Q: What does optB88-vdW//rev-vdW-DF2 give for the surface reaction CH2C(C)O(ads) + O(ads) → CHC(C)O(ads) + OH(ads) on Mo(110) (remark: not checked against measurements)?
A: The surface reaction energy ΔE, each adsorbate in its own cell is 1.31 eV.

Q: What does r²SCAN give for a Zn atom (bonded to 4 O at 1.94 to 2.09 Å) in amorphous In-Ga-Zn oxide (In:Ga:Zn = 1:3:6) (defect-free, quenched sample 3) (remark: such values missed their lab check; a learned potential made the glass)?
A: The QCC C_Q for Zn-67 is 13.3 MHz and the asymmetry parameter η of the electric field gradient tensor is 0.69.